DFT results

Calculations on ordered Mo₂Se₀.₅S₀.₅ (P3m1) (in the unit cell of Bi₄SeS) with LDA yield a density of states within about 0.4 eV of the Fermi level of 0.780 states/eV per atom.

With r2SCAN, we obtain for Co₆HfZr₂Si₆ (C2/m) (ε_biax = +1.6% in the (001) plane) a density of states within about 0.4 eV of the Fermi level of 0.534 states/eV per atom and a mean in-plane stress, positive in tension of 6.148 GPa.

Calculations on TaNbSSe₃ (P3m1) (ε_biax = -1.5% in the (0001) plane) with PBE+rVV10L (remark: doubtful) yield a density of states within about 0.4 eV of the Fermi level of 0.668 states/eV per atom.

Calculations on WSnS4 (Pmn21) with rev-vdW-DF2 yield a density of states within about 0.4 eV of the Fermi level of 0.330 states/eV per atom.

Calculations on Ta₂Nb₃TiC₆ (Pm) (-1.2% uniaxial strain parallel to [010]) with r2SCAN yield a density of states within about 0.4 eV of the Fermi level of 0.323 states/eV per atom, an energy relative to the unstrained cell of 2.817 meV/atom and a uniaxial stress, positive in tension of -6.566 GPa.

Calculations on Mo₂AgTe₄ (Fd3̄m) with revTPSS yield a density of states within about 0.4 eV of the Fermi level of 0.515 states/eV per atom, a spin polarisation near the Fermi level of 35.45 % and a largest spin moment on one atom of 2.218 μB.

Calculations on Y₃Pd₄ (R3̄) (+4.5% uniaxial deformation along [0001], cell otherwise fixed) with LDA yield a density of states within about 0.4 eV of the Fermi level of 0.521 states/eV per atom, an energy relative to the unstrained cell of 19.93 meV/atom and a uniaxial stress, positive in tension of 6.796 GPa.

Calculations on Zr7Co6 (R-3m) with PBEsol yield a density of states within about 0.4 eV of the Fermi level of 0.985 states/eV per atom.